At the DFT-LDA level, a neutral gallium antisite on the scandium site (Ga_Sc) in scandium indium gallium selenide ScInGa₂Se₆ (P3̄m1, trigonal) (40-atom host supercell, chemical potentials taken from the elemental phases) (remark: doubtful: it includes the strain energy of another functional's geometry) shows a formation enthalpy of 2.5 eV.
According to rev-vdW-DF2, a neutral germanium monovacancy (V_Ge) (site 2 of 5) in ordered Sn₀.₁Si₀.₄Ge₀.₅ (Cm, monoclinic) (30-atom host supercell, chemical potentials taken from the elemental phases) (remark: doubtful: it includes the strain energy of another functional's geometry) has a formation enthalpy of 1.9 eV.
At the GGA-PBEsol level, a neutral C vacancy in Ge4SiC (P3m1) (24-atom cell, from the pure elements) (remark: doubtful: it includes the strain energy of another functional's geometry) shows a formation enthalpy of -1.3 eV.
At the SCAN level, a neutral silicon monovacancy (V_Si) (next to 3 Ge and 1 Si) in ordered Si₀.₃₇₅Ge₀.₆₂₅ (Pmm2, orthorhombic) (+0.75% biaxial strain in the (100) plane (cubic {110}), 32-atom supercell, Ge-rich conditions) (remark: doubtful: it includes the strain energy of another functional's geometry) shows a formation enthalpy of 3.5 eV.
At the rev-vdW-DF2 level, a neutral Si vacancy (site 3 of 8) in GeSi4 (R3m) (30-atom cell, Ge-rich) (remark: doubtful: it includes the strain energy of another functional's geometry) shows a formation enthalpy of 2.4 eV.
At the PBEsol+D3(BJ) level, a neutral selenium monovacancy (V_Se) in orthorhombic SiSe₂ (Ibam, orthorhombic) (36-atom supercell at +1.5% equibiaxial strain parallel to (100), Se-rich growth conditions) (remark: doubtful: it includes the strain energy of another functional's geometry) shows a formation enthalpy of 2.3 eV.
At the GGA-PBEsol level, a neutral rubidium monovacancy (V_Rb) in rubidium copper sulfide RbCu₄S₃ (P4/mmm, tetragonal) (32-atom host supercell, chemical potentials taken from the elemental phases) shows a formation enthalpy of 2.3 eV.
At the DFT-LDA level, the neutral boron interstitial (Bᵢ) in vanadium selenide VSe₂ (P3̄m1, trigonal) (24-atom supercell at +1.5% equibiaxial strain parallel to (0001), V-rich growth conditions) (remark: doubtful: it includes the strain energy of another functional's geometry) shows a formation enthalpy of 0.9 eV.
According to r²SCAN, a neutral titanium monovacancy (V_Ti) in ordered Zr₀.₂Ti₀.₈N (I4/m, tetragonal) (30-atom host supercell, chemical potentials taken from the elemental phases) has a formation enthalpy of 2.7 eV.
At the PET-OMAD-S (machine-learned potential) level, a neutral carbon monovacancy (V_C) (next to 2 Hf, 1 Nb and 3 Ti) in hafnium niobium titanium carbide Hf₂NbTi₃C₆ (C2/m, monoclinic) (24-atom host supercell, chemical potentials taken from the elemental phases) shows a formation enthalpy of 1.2 eV.
According to GGA-PBE, neutral interstitial bromine (Brᵢ) in vacancy-ordered double perovskite Rb₂TeBr₆ (Fm3̄m, cubic) (36-atom host supercell, chemical potentials taken from the elemental phases) (remark: doubtful) has a formation enthalpy of 1.6 eV.
According to SCAN, a neutral Ni vacancy in CoNi3Si8 (Pm-3m) (24-atom cell, from the pure elements) (remark: doubtful: it includes the strain energy of another functional's geometry) has a formation enthalpy of 3.0 eV.
At the GGA-PBEsol level, a neutral silver antisite on the lithium site (Ag_Li) in LiAg₂Ga intermetallic (Fm3̄m, cubic) (32-atom host supercell, chemical potentials taken from the elemental phases) shows a formation enthalpy of 0.9 eV.
According to r²SCAN+D3(BJ)-ATM, a neutral tellurium monovacancy (V_Te) (next to 3 Cd and 1 Mg) in ordered Cd₀.₅Mg₀.₅Te (P3m1, trigonal) (36-atom host supercell, chemical potentials taken from the elemental phases) (remark: doubtful: it includes the strain energy of another functional's geometry) has a formation enthalpy of 3.1 eV.
According to RPBE, a neutral oxygen monovacancy (V_O) (site 1 of 2) in LuSi₂TaO₈ (I4̄, tetragonal) (24-atom host supercell, chemical potentials taken from the elemental phases) (remark: doubtful: it includes the strain energy of another functional's geometry) has a formation enthalpy of 5.0 eV.
According to GGA-PBE, a neutral lanthanum monovacancy (V_La) in LaH₂F (P6/mmm, hexagonal) (32-atom host supercell, chemical potentials taken from the elemental phases) (remark: doubtful: it includes the strain energy of another functional's geometry) has a formation enthalpy of 11.0 eV.
According to GGA-PBEsol, a neutral Si vacancy (next to 2 Co and 2 Ni) in Co3NiSi8 (Pmmm) (24-atom cell, from the pure elements) has a formation enthalpy of 2.4 eV.
At the PBEsol+D3(BJ) level, a neutral As-on-Sb antisite (site 1 of 2) in In5As3Sb2 (Cm) (30-atom cell, from the pure elements) (remark: doubtful: it includes the strain energy of another functional's geometry) shows a formation enthalpy of -0.2 eV.
According to MACE-MPA-0 (machine-learned potential), a neutral O interstitial in AlNbO4 (Pbcn) (48-atom cell, from the pure elements) has a formation enthalpy of 2.4 eV.
At the rVV10 level, neutral interstitial palladium (Pdᵢ) in half-Heusler YPdSb (24-atom host supercell, chemical potentials taken from the elemental phases) (remark: doubtful: it includes the strain energy of another functional's geometry) shows a formation enthalpy of 0.5 eV.
At the GGA-PBE level, a neutral germanium antisite on the silicon site (Ge_Si) (site 1 of 5) in GeSi₅ (P3̄m1, trigonal) (Ge-rich limit, 48-atom supercell) shows a formation enthalpy of 0.1 eV.
According to r²SCAN, the neutral nitrogen interstitial (Nᵢ) in NiAl₇ intermetallic (P1̄, triclinic) (Ni-rich limit, 32-atom supercell) (remark: doubtful: it includes the strain energy of another functional's geometry) has a formation enthalpy of -0.9 eV.
According to TPSS, a neutral Ta-on-V antisite (site 1 of 3) in TaVN2 (P3) (36-atom cell, from the pure elements) (remark: doubtful: it includes the strain energy of another functional's geometry) has a formation enthalpy of -0.2 eV.
At the GGA-PBEsol level, the neutral hydrogen interstitial (Hᵢ) in zincblende CdS (F4̄3m, cubic) (S-rich limit, 32-atom supercell) shows a formation enthalpy of 1.7 eV.
According to PET-MAD-S 1.6+D3(BJ) (machine-learned potential), a neutral Cd vacancy in CdZnSSe (P3m1) (36-atom cell, from the pure elements) has a formation enthalpy of 3.9 eV.
According to GGA-PBEsol, a neutral hafnium antisite on the zirconium site (Hf_Zr) in hafnium zirconium nitride HfZrN (Pmn2₁, orthorhombic) (24-atom host supercell, chemical potentials taken from the elemental phases) has a formation enthalpy of 0.1 eV.
At the LAK level, a neutral P vacancy in In3NPAs (P3m1) (24-atom cell, from the pure elements) (remark: doubtful: it includes the strain energy of another functional's geometry) shows a formation enthalpy of 2.0 eV.
At the PBE+D3(BJ) level, neutral interstitial carbon (Cᵢ) in YCBr (C2/m, monoclinic) (24-atom host supercell, chemical potentials taken from the elemental phases) shows a formation enthalpy of 2.0 eV.
According to GGA-PBEsol, a neutral oxygen monovacancy (V_O) (next to 2 Ta) in tantalum niobium oxide TaNbO₅ (Pm, monoclinic) (biaxial ε_∥ = +1%, (001) plane in the ordered lattice's basis, cell size 28 atoms, μ_i at pure-element values) has a formation enthalpy of 5.3 eV.
According to PET-MAD-S 1.6 (machine-learned potential), a neutral selenium monovacancy (V_Se) in Cd₂ZnSSe₂ (I4̄m2, tetragonal) (30-atom host supercell, chemical potentials taken from the elemental phases) has a formation enthalpy of 3.0 eV.
At the GGA-PBEsol level, neutral interstitial oxygen (Oᵢ) in Hf₂GeSiO₈ (I4̄, tetragonal) (24-atom host supercell, chemical potentials taken from the elemental phases) (remark: doubtful: it includes the strain energy of another functional's geometry) shows a formation enthalpy of 1.8 eV.
At the MACE-MPA-0 (machine-learned potential) level, a neutral oxygen monovacancy (V_O) in potassium tantalum oxide KTaO₃ (Pm3̄m, cubic) (35-atom host supercell, chemical potentials taken from the elemental phases) shows a formation enthalpy of 5.2 eV.